DFT results

Calculations on an ordered alloy formed by replacing 1 out of every 4 Al atoms with Ga in aluminium nitride (P63mc) (wurtzite phase, neutral Al3GaN4 cell with P3m1 symmetry, Ga ordered in complete (0001) layers, under uniaxial tensile stress along [0001]) with r2SCAN yield a transverse strain along [2-1-10] at 1% tensile strain of -0.2 %, a transverse strain along [2-1-10] at 2.5% tensile strain of -0.4 %, a transverse strain along [2-1-10] at 5% tensile strain of -0.8 %, a transverse strain along [2-1-10] at 7.5% tensile strain of -1.0 %, a transverse strain along [2-1-10] at 10% tensile strain of -1.2 % and a transverse strain along [2-1-10] at 12.5% tensile strain of -1.3 %. Calculations on nickel monoaluminide (Pm-3m) (uniaxial tension along [111] superimposed on a constant hydrostatic tensile stress of 2 GPa, other stress components relaxed, stress and strain relative to the hydrostatic state) with r2SCAN (remark: past the first instability in r2SCAN) yield a transverse strain along [1-10] at 12.5% tensile strain of -2.3 %, a transverse strain along [1-10] at 15% tensile strain of -2.8 %, a transverse strain along [1-10] at 17.5% tensile strain of -3.3 %, a transverse strain along [1-10] at 20% tensile strain of -3.8 %, a transverse strain along [1-10] at 22.5% tensile strain of -4.2 % and a transverse strain along [1-10] at 25% tensile strain of -4.7 %. Calculations on titanium monoaluminide (P4/mmm) (L10 structure, in tension along [001], other stresses relaxed) with r2SCAN (remark: past the first instability in r2SCAN) yield a transverse strain along [100] at 20% tensile strain of -4.4 %, a transverse strain along [100] at 22.5% tensile strain of -4.6 %, a transverse strain along [100] at 25% tensile strain of -4.8 %, a transverse strain along [100] at 27.5% tensile strain of -5.0 %, a transverse strain along [100] at 30% tensile strain of -5.2 % and a transverse strain along [100] at 32.5% tensile strain of -5.3 %. Calculations on wolfram (Im-3m) (compressed along the [111] axis, cell otherwise free to relax) with r2SCAN (remark: past the first instability in r2SCAN) yield a strain perpendicular to both the compression axis and [1-10] at 30% axial shortening of 12.7 %.